r2SCAN+U run on FeMoO4F [C2/c] finished: average volume per atom = 14.4 A^3/atom
r2SCAN run on Ag2TeSe3 [Immm, orthorhombic] finished: density of states at the Fermi energy including spin-orbit interaction = 0.26 per eV per atom
r2SCAN run on Cs2NpO4 (cesium neptunate) [I4/mmm, tetragonal] finished: minimum Np–O interatomic distance = 1.90 Å, minimum Cs–O interatomic distance = 3.12 Å
r2SCAN run on Au2InSn [Pm] finished: density of states at the Fermi energy including spin-orbit interaction = 0.34 per eV per atom